non-crystalline SiO2 with 4.1 surface OH groups per square nanometer, reaction O-H* + Ru(tmm)(CO)3 → O-Ru(CO)3(tmm·H)* (Ru(tmm)(CO)3 = tricarbonyl(trimethylenemethane)ruthenium) at a full inhibitor layer of butyl(dimethylamino)dimethylsilane (bound by SiMe2(nBu)(NMe2) + H* → SiC6H15* + C2H7N; 2.1 per nm²), 1.45 nm² cell, gas at 10 Pa; transition-state theory on optB88-vdW//r²SCAN+rVV10 (remark: not checked against measurements; from a constrained structure, not a true saddle; one patch of a glass that a learned potential made; the product can fall back, so it assumes a further step that takes 1 s; the slab has a lower form; with estimated vibrations); log10(r_net / s⁻¹) per site at 150 °C, competing reactions neglected -15.2; log10(r_net / s⁻¹) per site at 250 °C, competing reactions neglected -15.0; log10(r_net / s⁻¹) per site at 350 °C, competing reactions neglected -14.9
B-Ta2O5 (space group C2/c), interstitial Au; HSE06 (remark: this charge state isn't settled); d_min(Au–O), q = +5 1.92 Å; d_min(Au–O), q = +3 1.97 Å; d_min(Au–O), q = +1 2.00 Å
wurtzite AlN (space group P63mc), interstitial Si, charge +2, no free-carrier scattering, 1e20 defects/cm³, averaged over directions; HSE06 (partly with r²SCAN force constants) + T-matrix and Boltzmann transport (remark: the same calculation in r2SCAN missed its lab check on dopants that give free carriers; the defect's scattering is probably a little low; rough, as a distortion around the defect is nearly unstable); lattice thermal conductivity at room temperature with a boundary scattering length of 20 nm 24.5 W/m-K; lattice thermal conductivity at room temperature with a boundary scattering length of 100 nm 47.2 W/m-K; lattice thermal conductivity at room temperature with a boundary scattering length of 1000 nm 76.7 W/m-K
β-Si3N4(0001) surface terminated with 6.0 NH2 and 6.0 NH per nm², band of the symmetric N-H stretch of weakly hydrogen-bonded NH2 bonded to Si (2 modes per cell) at the reacting site before the step N-H* + SiMe3Cl → N-SiMe2Cl* + CH4, 1.5 nm² cell; r²SCAN+rVV10 (remark: such values missed their lab check in r2SCAN+rVV10; rough for a hydrogen-bonded group); anharmonicity-corrected wavenumber (Morse model) 3339 1/cm